Compound	Symmetry	Case	Method	Remark	Result
MgZrSb	I4/mmm	(001) slab, 22.1 Å thick layer	HSE12s+SOC	-	DOS within ~0.2 eV of E_F 0.465 states/eV per atom
Nb₂CoNi₃	P6₃/mmc	(101̄0) slab, 12.3 Å thick layer	HISS	-	DOS within ~0.2 eV of E_F 0.389 states/eV per atom; spin polarisation near the Fermi level -2.52 %; largest atomic spin magnetic moment 2.069 μ_B
LaScTiIr₂	I4̄m2	(100) slab, 8.5 Å thick layer	HSE	-	DOS within ~0.2 eV of E_F 0.711 states/eV per atom
BaRh₂GaAs	I4mm	(100) slab, 6.3 Å thick layer	HSE	-	DOS within ~0.2 eV of E_F 0.580 states/eV per atom
CaMg2Cu4	-	(100) film, about 8 Å thick (on the ordered crystal's own axes)	vdW-DF3-opt1	doubtful	DOS within ~0.2 eV of E_F 0.343 states/eV per atom
FeCoPtNi	I-4m2	(100) surface, 5.5 Å film	GGA-PBEsol	-	DOS within ~0.2 eV of E_F 1.199 states/eV per atom; spin polarisation near the Fermi level -62.65 %; largest atomic spin magnetic moment 3.061 μ_B
Sc₄Ru₂PdGa	R3̄m	(112̄0) slab, 4.5 Å thick layer	GGA-PBEsol	-	DOS within ~0.2 eV of E_F 0.819 states/eV per atom
Sr₄Au₂N	I4/mmm	(100) slab, 7.6 Å thick layer	r²SCAN+SOC	-	DOS within ~0.2 eV of E_F 0.571 states/eV per atom
CaAuAl₂	Cmcm	(001) slab, 10.5 Å thick layer	TM	-	DOS within ~0.2 eV of E_F 0.538 states/eV per atom
La₃GeN	P4/mbm	(100) slab, 3.5 Å thick layer	r²SCAN+rVV10+SOC	-	DOS within ~0.2 eV of E_F 1.455 states/eV per atom
Ti₂NbC	-	thin (100)-oriented layer, ~10 Å thick, indexed on the ordered crystal's axes, outermost Ti replaced by Cr	r²SCAN	-	DOS within ~0.2 eV of E_F 0.572 states/eV per atom; spin polarisation near the Fermi level -11.15 %; largest atomic spin magnetic moment 2.591 μ_B
La₅AuSn₂	Pbam	(100) slab, 12.1 Å thick layer	r²SCAN	-	DOS within ~0.2 eV of E_F 0.883 states/eV per atom
TbPt₂In	P6₃/mmc	-	HISS	-	DOS within ~0.2 eV of E_F 0.423 states/eV per atom; spin polarisation near the Fermi level 5.22 %; largest atomic spin magnetic moment 6.071 μ_B
MnIr4	I4/m	(110) surface, 8.5 Å film	r²SCAN	not the ground state	DOS within ~0.2 eV of E_F 0.848 states/eV per atom; spin polarisation near the Fermi level 9.81 %; largest atomic spin magnetic moment 3.697 μ_B
CoNi₄	R3̄m	(101̄1) slab, 8.5 Å thick layer	r²SCAN	-	DOS within ~0.2 eV of E_F 1.044 states/eV per atom; spin polarisation near the Fermi level -71.35 %; largest atomic spin magnetic moment 2.026 μ_B
V3Mo3Si2	R32	(10-10) surface, 3.9 Å film	r²SCAN+D3(BJ)	-	DOS within ~0.2 eV of E_F 0.963 states/eV per atom
SrMgPt₂Sn	I4̄m2	(100) slab, 8.7 Å thick layer	HSE	-	DOS within ~0.2 eV of E_F 0.391 states/eV per atom
HfTe	P4/nmm	2D slab, N = 3 layers	DFT-LDA	-	DOS within ~0.2 eV of E_F 0.655 states/eV per atom
HfTiAuCu	P4mm	(110) slab, 9.3 Å thick layer	GGA-PBEsol	-	DOS within ~0.2 eV of E_F 0.735 states/eV per atom
LaPdBi2	P4/nmm	-	GGA-PBEsol	-	DOS within ~0.2 eV of E_F 0.638 states/eV per atom
TiTa₂Mo	Immm	(010) slab, 9.2 Å thick layer	r²SCAN	-	DOS within ~0.2 eV of E_F 0.998 states/eV per atom
CuGeP₂	-	thin (110)-oriented layer, ~8 Å thick, indexed on the ordered crystal's axes, outermost P replaced by As	r²SCAN	-	DOS within ~0.2 eV of E_F 0.296 states/eV per atom
La₆IrSn₂	P6̄2m	(101̄0) slab, 7.3 Å thick layer	HISS	-	DOS within ~0.2 eV of E_F 0.849 states/eV per atom
Mn3Fe2Co	Cmm2	(010) surface, 5.9 Å film	GGA-PBEsol	doubtful	DOS within ~0.2 eV of E_F 1.245 states/eV per atom; spin polarisation near the Fermi level -2.34 %; largest atomic spin magnetic moment 2.803 μ_B
Ba₄Sr₂Ca₃	C2/m	-	r²SCAN+SOC	-	DOS within ~0.2 eV of E_F 1.508 states/eV per atom
HfNiP	P6₃/mmc	(112̄0) slab, 7.4 Å thick layer	MS-PBEl	-	DOS within ~0.2 eV of E_F 0.627 states/eV per atom
SrMg2Rh	R3m	(11-20) surface, 6.9 Å film	GGA-PBEsol	-	DOS within ~0.2 eV of E_F 0.622 states/eV per atom
NiSiP₂	P3m1	(112̄0) slab, 5.2 Å thick layer	DFT-LDA	-	DOS within ~0.2 eV of E_F 0.361 states/eV per atom
Ti₂W	I4/mmm	(110) slab, 9.0 Å thick layer	r²SCAN	-	DOS within ~0.2 eV of E_F 1.391 states/eV per atom
HfZr₂Ag	-	thin (110)-oriented layer, approx. thickness 9 Å, Ti instead of the outermost Zr	r²SCAN	-	DOS within ~0.2 eV of E_F 0.904 states/eV per atom; spin polarisation near the Fermi level 41.14 %; largest atomic spin magnetic moment 1.377 μ_B
CaNbBi₂O₈	Cmmm	(010) slab, 7.1 Å thick layer	r²SCAN+D3(BJ)-ATM	-	DOS within ~0.2 eV of E_F 0.181 states/eV per atom
Pd₇Ag₂	-	thin (101̄1)-oriented layer, thickness ≈ 11 Å, indexed as {311} in the underlying cubic cell	MS-B86bl	-	DOS within ~0.2 eV of E_F 1.393 states/eV per atom